We ran DFT (r2SCAN) on tetragonal Ni3PtFe2Co4 in P4mm and found that its average DOS within approximately ±0.2 eV of the Fermi level is 0.719 states/eV per atom, its electron spin polarization in an energy window around EF is -62.33 % and its highest spin magnetic moment among all atomic sites is 3.025 μ_B.
When CdZn5S6 in R3 (+1.5% uniaxial strain along [11-20]) is calculated with Stillinger-Weber (force field), the energy difference ΔE with respect to the unstrained lattice is 1.110 meV per atom and the uniaxial stress σ (positive in tension) is 1.153 GPa.